DFT results

Within PBEsol+D3(BJ), NaAuC2 [No. 123] is found to have an atomic volume of 17 Å³ per atom.

Within GGA-PBEsol, MgAgZn2 [No. 139] is found to have a compression modulus of 81 GPa.

Within optB86b-vdW, ordered ZrTa0.5Nb0.5Ge [No. 115] is found to have an enthalpy of formation of -0.7 eV per atom.

Within GGA-PBEsol, ZrTi2Ru3 [P4/mmm] is found to have an enthalpy of formation of -0.7 eV per atom.

Within HSE, ordered Mg0.5Hg0.25Zn0.25S [No. 156] (under 2 GPa pressure) is found to have an atomic volume of 22 Å³ per atom.

Sr2CAs2ClBr [No. 8] was studied in HSE, where its computed Eg equals 1.8 eV.

Within r²SCAN, SrPt2Au3 [P6/mmm] is found to have an out-of-plane (c-axis) ρλ product of 14.16 10⁻¹⁶ Ω m².

SrCaLa2Pt [No. 123] was studied in SG4, where its enthalpy of formation equals -0.4 eV per atom.

Within GGA-PBEsol, NbW4Mo [P3m1] is found to have a G_VRH of 135.2 GPa, a Hill-averaged Young's modulus of 351.4 GPa, an elastic stiffness constant C11 of 465.7 GPa, an elastic stiffness constant C12 of 197.6 GPa, an elastic stiffness constant C13 of 210.6 GPa and an elastic stiffness constant C33 of 453.2 GPa.

Within PBEsol+DMFT, L10 CoPt is found to have a largest long-lived d-shell local moment in the paramagnetic state of 1.407 μB, a maximum instantaneous local moment of a d shell of 1.851 μB and a quasiparticle mass enhancement factor m*/mb of 3.279.

Within r2SCAN+D3(BJ), CuRhF4 [Cmmm] is found to have an enthalpy of formation of -1.6 eV per atom.

Within r²SCAN, ordered Na1.5Li0.5SrO2 [No. 8] (under biaxial strain of +2% in the (100) plane) is found to have a static dielectric constant ε0 of 15.